First-principles data

Within r2SCAN on HSE06 geometries, B<sub>Si</sub> in Si<sub>2</sub>N<sub>2</sub>O (Cmc2<sub>1</sub>) (charge 0, spin 1/2, about C1 symmetry, nucleus: N with 1 B at 1.56 Å and 2 Si at 1.72 Å, 2.6 Å from the atom with the most spin) is found to have a ¹⁴N nuclear quadrupole coupling constant of -1.73 MHz and a Voronoi spin population of the atom of 0.073 electrons.
Within r2SCAN on HSE06 geometries, Zn<sub>Si</sub> in beta-Si<sub>3</sub>N<sub>4</sub> (charge 0, spin 1, about Cs symmetry, nucleus: N with 2 Si at 1.74 to 1.75 Å and 1 Zn at 1.95 Å, with the most spin) is found to have a ¹⁴N nuclear quadrupole coupling constant of 3.88 MHz and a Voronoi spin population of the atom of 0.679 electrons.
Sb<sub>Ga</sub> in GaN (charge +1, spin 1/2, about C3v symmetry, nucleus: N with 3 Ga at 1.96 Å and 1 Sb at 2.12 Å, with the most spin) was studied in r2SCAN on HSE06 geometries, where its ¹⁴N nuclear quadrupole coupling constant equals 0.80 MHz and its Voronoi spin population of the atom equals 0.198 electrons.
Within r2SCAN on HSE06 geometries, As<sub>N</sub> in AlN (charge +1, spin 1/2, about C3v symmetry, nucleus: N with 4 Al at 1.85 to 1.90 Å, 3.1 Å from the atom with the most spin, mean of 3 alike) is found to have a ¹⁴N nuclear quadrupole coupling constant of 0.26 MHz and a Voronoi spin population of the atom of 0.072 electrons.
The (B<sub>Si</sub> + N<sub>O</sub>) complex in low quartz (SiO<sub>2</sub>) (charge 0, spin 1, about C1 symmetry, nucleus: N with 1 B at 1.63 Å and 1 Si at 1.78 Å, part of the defect and with the most spin) was studied in r2SCAN on HSE06 geometries (remark: the ground state is unsure; HSE06, which gave the structure, may spread the hole too far), where its ¹⁴N nuclear quadrupole coupling constant equals -4.06 MHz and its Voronoi spin population of the atom equals 1.702 electrons.
O on N's site in BN (F-43m) (charge 0, spin 1/2, about Td symmetry, nucleus: N with 4 B at 1.56 Å, 2.92 Å from the atom with the most spin, mean of 24 alike) was studied in r2SCAN on HSE06 geometries (remark: this charge is never the stable one; may not be the lowest state of this charge; not fully relaxed; the cell is far too small for this state), where its ¹⁴N nuclear quadrupole coupling constant equals 0.05 MHz and its Voronoi spin population of the atom equals 0.002 electrons.